[HSE06] Ba6TeSe2S3 in C2/m, (71-2)-oriented surface, top layer Ba4TeSeS2 (out of Ba6TeSe2S3), then Ba6TeSe2S3, from the bulk band edges: electron affinity (EA) = 2.16 eV